| Compound | Symmetry | Method | ΔEf [eV per atom] |
|---|---|---|---|
| orthorhombic KMo3Si2O9 | #40 | r2SCAN meta-GGA | -2.33 |
| triclinic Cu(C10H10N4)(NO3)2 | #2 | r2SCAN+rVV10 | -0.15 |
| monoclinic BiRhRuO6 | #13 | r2SCAN+rVV10 | -1.13 |
| tetragonal Ru3Si | #123 | r2SCAN meta-GGA | -0.25 |
| trigonal SrCr3Ga5 | #156 | r2SCAN meta-GGA | -0.24 |
| cubic Mn3Al2C | #213 | r2SCAN meta-GGA | -0.19 |
| CuGe2Sb2 | P3 | r2SCAN+rVV10 | 0.05 |
| monoclinic Mg3VN2Se2 | #14 | r2SCAN+rVV10 | -1.13 |
| tetragonal TiSn3Sb5 | #83 | r2SCAN+rVV10 | -0.09 |
| tetragonal Li5Fe4CoAs5 | #85 | r2SCAN meta-GGA | -0.48 |
| triclinic Ba2LuO5 | #2 | r2SCAN meta-GGA | -2.67 |
| half-Heusler MgNiSb | #216 | r2SCAN meta-GGA | -0.44 |
| ZrGaSi2 | Cmcm | r2SCAN meta-GGA | -0.47 |
| ZrNbMoN5 | P21/c | r2SCAN meta-GGA | -0.99 |
| CuZnMnGaO4 | I-4 | r2SCAN+U | -1.65 |
| hexagonal Hg3AsSe4Br | #186 | r2SCAN+rVV10 | -0.30 |